Simulation summary

According to r²SCAN, Zr₆Ti₁₂O(10-11) [R-3m, rhombohedral] has a surface energy γ of 1.93 J/m^2.
According to r²SCAN, MgPd₅Te(1 1 2) [P4/mmm, tetragonal] has a surface energy γ of 1.13 J/m^2.
According to r²SCAN, Sc₂TeS₂(0 1 3) [Fddd, orthorhombic] has a surface energy γ of 0.41 J/m^2.
According to r²SCAN, Pd₅ZnP(1 1 1) [P4/mmm, tetragonal] has a surface energy γ of 1.53 J/m^2.
At the r2SCAN+rVV10 level, the (20-1) surface of InSb2Se [C2/m] shows a surface energy γ of 0.12 J/m^2.
According to r²SCAN, Fe₅Co₄(1 0 0) [I4/mmm, tetragonal] has a surface energy γ of 2.88 J/m^2.
According to r²SCAN, Nb₂Fe₃Al(11-21) [P6₃/mmc, hexagonal] has a surface energy γ of 2.59 J/m^2.
At the r²SCAN level, the (112) surface of Ag2CuAsS4 [I-4] shows a surface energy γ of 0.37 J/m^2.
According to r²SCAN, a (0 0 1)-oriented surface of K₂SbO₂(PO₄) [Pnma, orthorhombic] has a surface energy γ of 0.21 J/m^2.
At the r2SCAN+rVV10 level, Ba₂GeTe₂S₂(0 1 1) [P2₁/m, monoclinic] shows a surface energy γ of 0.41 J/m^2.
According to r²SCAN, the (-111) surface of LiNb2O5 [P1] (remark: may be polar) has a surface energy γ of 0.91 J/m^2.
According to r2SCAN+rVV10, the (011) surface of CsLi2BS3 [Pnma] has a surface energy γ of 0.28 J/m^2.